Crystal, Case, Functional, Remark, Result
"TiN (100), bare", "reaction RuO4 → RuO3* + O* at a full inhibitor layer of benzaldehyde (bound by benzaldehyde → benzaldehyde*; 2.2 per nm²), less one molecule per cell,, 1.78 nm² cell", optB88-vdW//r2SCAN+rVV10, not checked against measurements; its electronic state is in doubt; other bonds change too, energy of the adsorbed products relative to the separated reactants -7.67 eV
amorphous HfO2 with 6.7 OH/nm², "reaction O-H* + Hf(NO3)4 → O-Hf(NO3)3* + HNO3 at a full inhibitor layer of acetylacetone (enol) (bound by Hacac + OH* → C5H7O2* + H2O; 3.3 per nm²), 1.19 nm² cell, gas at 10 Pa", transition-state theory on rev-vdW-DF2//r2SCAN+rVV10, "not checked against measurements; one patch of a glass that a learned potential made; the inhibitors move aside, over an unknown barrier; with estimated vibrations", "E_a,des of the gaseous product at 250 °C (Arrhenius) 0.62 eV; log10(k_des/s⁻¹) of the gaseous product at 250 °C 11.5"